PBEsol on HSE06 geometries run on MgO (space group Fm-3m), Ti on Mg's site next to a vacancy of O, charge +1, spin 1/2, about C2v symmetry, nucleus: Mg with 5 O at 2.06 to 2.14 Å, 3.0 Å from the atom with the most spin, mean of 2 alike finished: ²⁵Mg nuclear quadrupole coupling constant = 1.66 MHz, spin density integrated over the atom's Voronoi cell = -0.001 electrons
PBEsol on rescaled r2SCAN geometries run on Al3 Ir1 (space group P6₃/mmc), isolated [101̄0] wire in vacuum, 0.56 nm in diameter,, wire stoichiometry Al₉Ir₃, 12 atoms in the 1D unit cell (remark: partly reconstructed from the ideal cut) finished: broadened density of states at the Fermi level (EF in the band gap) = 0.310 states/(eV atom)
PBEsol on HSE06 geometries run on monoclinic ZrO₂, Se at the O position (Se_O), charge -1, spin 1/2, on the O site with 3 Zr at a mean 2.09 Å, about C1 symmetry, nucleus: Zr with 7 O at 2.04 to 2.34 Å and 1 Se at 3.42 Å, 4.03 Å from the atom with the most spin (remark: hardly checked against measurements for such a metal; much of the isotropic part may be the PAW potential's error; the isotropic part is numerically unsure by about 3 MHz; the orbital term is left out, and may be large; the isotropic part lacks core polarization) finished: isotropic component of the ⁹¹Zr hyperfine tensor = 1.55 MHz
rev-vdW-DF2 run on p(2×2)-O on Ir(111) at a quarter monolayer in fcc hollows, band of the Ru-C stretch of CH bonded to two C and Ru (one mode per cell) at the reacting site after the step RuCp2 → C10H9Ru* + H* (RuCp2 dissociates at a C-H bond of a ring), A_cell = 1.0 nm² (remark: the product may have lower forms) finished: mean bond distance of the stretching bonds = 2.181 Å